{"compound": "4H-SiC", "space_group": "P63mc", "system": "B on Si's site next to S on C's site, in its lowest form at each charge", "method": "HSE", "remark": "not checked against measurements", "ΔE^f (q = 0, hydrostatic, ΔV/V0 = -1.5%) [meV]": 66, "ΔE^f (q = 0, hydrostatic, ΔV/V0 = +1.5%) [meV]": -67, "E_form(ε_biax = -2%) − E_form(ε_biax = 0), (001) plane, q = 0 [meV]": 74, "E_form(ε_biax = +2%) − E_form(ε_biax = 0), (001) plane, q = 0 [meV]": -158, "formation energy at -1% strain under [100] uniaxial stress relative to the unstrained crystal, charge state 0, energetically most favourable orientation [meV]": 8, "formation energy at +1% strain under [100] uniaxial stress relative to the unstrained crystal, charge state 0, energetically most favourable orientation [meV]": -38}